First-principles data

DFT (PBEsol) run on Cd2Mg2S3Se (Pmm2), at 3 GPa finished: lowest optical phonon frequency at Γ (imaginary shown as negative) = 39.42 cm-1, mean clamped-ion dielectric constant = 5.292, n∞ (orientational average) = 2.300
hybrid DFT (HSE06) run on In2GaAlP4 (P3m1), at 8 GPa finished: lowest optical phonon frequency at Γ (imaginary shown as negative) = 41.59 cm-1